DFT results

At the r2SCAN+rVV10 with HSE06 band edges level, a Cmcm SnSe (010)/P6_3/mmc Na3P (0001) junction, lattice match 2 shows a VBO (SnSe relative to Na3P) of 0.227 eV and a CBO (SnSe relative to Na3P) of -0.441 eV.
According to r2SCAN+rVV10 with HSE06 band edges, Pnma Ca2GeO4 (101) covered by I4/mmm Pt2Si (101) (remark: this method failed a lab check: a barrier's change between two metals on one substrate) has a φBn of 2.53 eV and a φBp of 2.92 eV.
At the r2SCAN level, Hf3Ni on amorphous ZrO2 (remark: a learned potential made the glass) shows a separated-electrode WF of 3.62 eV and a work of separation W_sep without relaxation of 4.11 J m⁻².
According to r2SCAN+rVV10, the P-3m1 PtSe2 (0001)/I4/mcm Cr5B3 (112) interface has an ideal work of separation of 2.47 J m⁻², a d_min (film–substrate) of 2.04 Å and a Φ(PtSe2) − Φ(Cr5B3) of -0.0850 eV.
At the r2SCAN+rVV10 level, the Pnma BaCu2S2 (100)/C222_1 BaNb2O6 (010) interface shows an ideal work of separation of 1.06 J m⁻², a d_min (film–substrate) of 2.58 Å and a dipole-induced potential shift at the interface of -0.414 eV.
According to r2SCAN+rVV10, the Pm-3m TbZn (100)/P4/nmm ZrSiS (001) interface, lattice match 2 has an ideal work of separation of 1.96 J m⁻², a d_min (film–substrate) of 2.63 Å and a Φ(TbZn) − Φ(ZrSiS) of -1.72 eV.
According to r2SCAN+rVV10, R-3m RbTbSe2(0001) on Fm-3m SrF2(111) has an ideal work of separation of 0.214 J m⁻², a d_min (film–substrate) of 3.06 Å and a dipole-induced potential shift at the interface of -0.464 eV.
At the r2SCAN+rVV10 level, the Pm-3m HfIr3 (111)/P6_3/mmc WSe2 (0001) interface (remark: this method failed a lab check: work of separation) shows an ideal work of separation of 1.53 J m⁻².
At the r2SCAN+rVV10 level, P63/mmc Re(0001) on P212121 ZnO2H2(010) shows a d_min (film–substrate) of 2.17 Å and a dipole-induced potential shift at the interface of 0.318 eV.
At the r2SCAN+rVV10 with HSE06 band edges level, a Fm-3m CaF2 (111)/I4/mcm CsN3 (100) junction shows a VBO (CaF2 relative to CsN3) of -3.21 eV and a CBO (CaF2 relative to CsN3) of 0.880 eV.
According to r2SCAN+rVV10, the Ti-ended tetragonal perovskite-type PbTiO3 (100)/Co (0001) interface has an interfacial distance of 1.88 Å.
At the r2SCAN+rVV10 level, Pnma Co2Si(100) on Im-3m W(100) shows an ideal work of separation of 6.63 J m⁻², a d_min (film–substrate) of 2.33 Å and a Φ(Co2Si) − Φ(W) of -0.267 eV.
According to r2SCAN+rVV10, the P-3m1 BaMg2Sb2 (0001)/P4mm PbTiO3 (100) interface has an ideal work of separation of 1.33 J m⁻², a d_min (film–substrate) of 2.03 Å and a dipole-induced potential shift at the interface of 0.305 eV.
According to r2SCAN, MgNi4Ga3 [Im-3m, No. 229] has a shear modulus G of 53 GPa and a modulus of elasticity of 144 GPa.
According to r2SCAN+rVV10 with HSE06 band edges, a P6_3/mmc InGaO3 (11-20)/Pm-3m BaSnO3 (110) junction, lattice match 2 has a VBO (InGaO3 relative to BaSnO3) of -0.136 eV and a CBO (InGaO3 relative to BaSnO3) of 0.577 eV.
At the r2SCAN+rVV10 level, the R-3m NaHoS2 (0001)/Cmcm InPO4 (010) interface shows an ideal work of separation of 0.386 J m⁻², a d_min (film–substrate) of 2.19 Å and a dipole-induced potential shift at the interface of -2.27 eV.
At the r2SCAN+rVV10 level, the R-3c Ti2O3 (0001)/F-43m ZnTe (111)B interface shows a d_min (film–substrate) of 2.59 Å and a dipole-induced potential shift at the interface of -0.748 eV.
According to r2SCAN+rVV10, the Fm-3m PrH2 (111)/R-3m GeSb2Te4 (0001) interface has a d_min (film–substrate) of 3.00 Å and a dipole-induced potential shift at the interface of -1.19 eV.
At the r2SCAN+rVV10 with HSE06 band edges level, P-3m1 CaMg2N2 (0001) covered by P6_3/m Nb3S4 (10-10) (remark: this method failed a lab check: a barrier's change between two metals on one substrate) shows a φBn of 1.43 eV and a φBp of 1.87 eV.
According to r2SCAN with HSE06 band edges, an IrPd electrode on amorphous SiO2 (remark: a learned potential made the glass; doubtful) has a φBp of 4.67 eV.
At the a dielectric-dependent hybrid with spin–orbit coupling level, PbZr0.5Sn0.5O3/LaSc0.5In0.5O3 on KTaO3(001) shows a VBO (PbZr0.5Sn0.5O3 relative to LaSc0.5In0.5O3) of 0.511 eV, a theoretical bandgap of PbZr0.5Sn0.5O3 of 3.10 eV and a theoretical bandgap of LaSc0.5In0.5O3 of 6.54 eV.
At the r2SCAN level, HfGe2/Ge (111) shows an interface energy per unit area of 1.02 J m⁻².
According to r2SCAN+rVV10, the P2_1 Te2O5 (001)/P-3m1 Mg3Sb2 (01-11) interface, lattice match 4 has an ideal work of separation of 2.42 J m⁻², a d_min (film–substrate) of 1.87 Å and a dipole-induced potential shift at the interface of 0.589 eV.
According to r2SCAN+rVV10, the Fm-3m Na2O (110)/F-43m LiZnP (110) interface has an ideal work of separation of 1.38 J m⁻², a d_min (film–substrate) of 1.85 Å and a dipole-induced potential shift at the interface of -1.44 eV.
According to r2SCAN+rVV10 with HSE06 band edges, Pm-3m HoRh(110) on F-43m AlAs(110) (remark: this method failed a lab check: a barrier's change between two metals on one substrate; 4f levels left out) has a φBn of 0.623 eV and a φBp of 1.36 eV.
According to r2SCAN+rVV10 with HSE06 band edges, Rh(001) on Li2SiO3(100) (lithium metasilicate structure) has a φBn of 3.22 eV.
At the r2SCAN+rVV10 with HSE06 band edges level, Pbcn AlTaO4 (010) covered by Fm-3m Ca (110) (remark: this method failed a lab check: a barrier's change between two metals on one substrate) shows a φBn of 0.599 eV and a φBp of 4.38 eV.
At the r2SCAN+rVV10 level, R-3 CrGeTe3(0001) on R-3m RbHoS2(0001) shows an ideal work of separation of 0.306 J m⁻², a d_min (film–substrate) of 3.75 Å and a dipole-induced potential shift at the interface of 2.90 eV.
At the r2SCAN+rVV10 level, the P6/mmm YSi2 (10-10)/P6_3/mmc BaAgSb (0001) interface, lattice match 2 (remark: this method failed a lab check: work of separation) shows an ideal work of separation of 0.685 J m⁻².
At the r2SCAN+rVV10 level, the I4/mcm Mo5Si3 (101)/P6_3/mmc Ru (0001) interface shows an ideal work of separation of 5.13 J m⁻², a d_min (film–substrate) of 2.45 Å and a Φ(Mo5Si3) − Φ(Ru) of -0.535 eV.
At the r2SCAN+rVV10 level, the P6_3/mmc V2AlC (0001)/P2_12_12_1 BaGeO3 (001) interface (remark: this method failed a lab check: work of separation) shows an ideal work of separation of 1.81 J m⁻².
At the r2SCAN with HSE06 band edges level, AuZr on amorphous SiO2 (remark: a learned potential made the glass; doubtful) shows a φBp of 5.36 eV.